Simulation summary

interfacial diffusion of Si at the Cu(111)/β-Si<sub>3</sub>N<sub>4</sub>(0001) coincidence interface, matched at 9:1 surface cells, rotated by 0°, Si3N4 strained by -0.3% and -0.3%
functional: PBEsol
remark: the same calculation in r2SCAN missed its lab check; an idealized interface; may depend on the cell's width
Si interstitial/interstitialcy migration energy, [-101] direction: 2.03 eV
Si interstitial/interstitialcy migration energy, [1-21] direction: 2.03 eV

Si diffusion along the coincidence interface of Rh(111) with O-terminated α-quartz SiO<sub>2</sub>(0001), matched at 13:4 surface cells, rotated by 13.9°, SiO2 strained by -1.5% and -1.5%
functional: PBEsol
remark: the same calculation in r2SCAN missed its lab check; an idealized interface; metastable, as the host can rebuild around the defect; may depend on the cell's width
Si interstitial/interstitialcy migration energy, [-101] direction: 1.34 eV
Si interstitial/interstitialcy migration energy, [1-21] direction: 1.34 eV